First-principles data

Crystal  System  Theory  Remark  ΔE of reaction with adsorbates at infinite separation [eV]
conversion of star-type C4* to CCC* by loss of C* on the (10-15) face of Ru  star-C4: three bare carbon atoms around a fourth  RPBE//rev-vdW-DF2  not checked against measurements  -1.13